First-principles data

hexagonal Sc<sub>3</sub>CoIn(10-10) surface (P6<sub>3</sub>/mmc, #194), d<sub>slab</sub> = 5.9 Å by r²SCAN => mean density of states in a window of roughly ±0.2 eV centred on E<sub>F</sub> 1.328 states/eV per atom
VRh2, (100) film, about 10 Å thick by OFR2 => mean density of states in a window of roughly ±0.2 eV centred on E<sub>F</sub> 1.028 states/eV per atom
TaMo (I4/mmm), (110) surface, 8.0 Å film by r²SCAN => mean density of states in a window of roughly ±0.2 eV centred on E<sub>F</sub> 0.970 states/eV per atom
Ti4AlC2S (P-6m2) by r²SCAN => mean density of states in a window of roughly ±0.2 eV centred on E<sub>F</sub> 0.269 states/eV per atom
orthorhombic ZrNb<sub>2</sub>C<sub>3</sub>(010) surface (Immm, #71), d<sub>slab</sub> = 9.0 Å by optB88-vdW => mean density of states in a window of roughly ±0.2 eV centred on E<sub>F</sub> 0.254 states/eV per atom
hexagonal Mg<sub>5</sub>Zn(11-20) surface (P-6m2, #187), d<sub>slab</sub> = 7.8 Å by LDA => mean density of states in a window of roughly ±0.2 eV centred on E<sub>F</sub> 0.465 states/eV per atom
MgScIr<sub>2</sub>Ga<sub>2</sub>, film with its surfaces parallel to the (11-20) planes, ~9 Å thick, outermost Ga replaced by Ge by HSE06 (remark: doubtful) => mean density of states in a window of roughly ±0.2 eV centred on E<sub>F</sub> 0.311 states/eV per atom
CrNi4 (I4/m), (110) surface, 11.7 Å film by PBEsol => mean density of states in a window of roughly ±0.2 eV centred on E<sub>F</sub> 1.470 states/eV per atom
rhombohedral Ni<sub>2</sub>AuSn<sub>4</sub>(11-20) surface (R-3m, #166), d<sub>slab</sub> = 6.3 Å by HSEsol => mean density of states in a window of roughly ±0.2 eV centred on E<sub>F</sub> 0.448 states/eV per atom
Ta2Te3 (C2/m), sheet, 2 layers by r²SCAN+D3(BJ) => mean density of states in a window of roughly ±0.2 eV centred on E<sub>F</sub> 0.349 states/eV per atom
monoclinic Ca<sub>3</sub>PdZn<sub>8</sub>(100) surface (C2/m, #12), d<sub>slab</sub> = 13.1 Å by optB88-vdW => mean density of states in a window of roughly ±0.2 eV centred on E<sub>F</sub> 0.417 states/eV per atom
MgMnAu<sub>2</sub>, film with its surfaces parallel to the (110) planes, ~9 Å thick, outermost Mg replaced by Cd by HSE03 => mean density of states in a window of roughly ±0.2 eV centred on E<sub>F</sub> 0.351 states/eV per atom, highest spin moment of any atom 4.566 μ_B
rhombohedral Ag<sub>4</sub>CuS<sub>2</sub> (R-3m, #166) by BEEF-vdW (remark: doubtful: the average over energy may be far from the value at the Fermi level itself, and can even change the other way) => mean density of states in a window of roughly ±0.2 eV centred on E<sub>F</sub> 0.390 states/eV per atom
hexagonal PdCu<sub>3</sub>Ga<sub>3</sub>(0001) surface (P6<sub>3</sub>/m, #176), d<sub>slab</sub> = 8.3 Å by r²SCAN => mean density of states in a window of roughly ±0.2 eV centred on E<sub>F</sub> 0.386 states/eV per atom
trigonal Pd<sub>2</sub>CuIn(11-20) surface (P3m1, #156), d<sub>slab</sub> = 7.3 Å by PBEsol => mean density of states in a window of roughly ±0.2 eV centred on E<sub>F</sub> 0.587 states/eV per atom
Ta2Nb5 (R-3m), (0001) surface, 13.3 Å film by PBEsol => mean density of states in a window of roughly ±0.2 eV centred on E<sub>F</sub> 1.213 states/eV per atom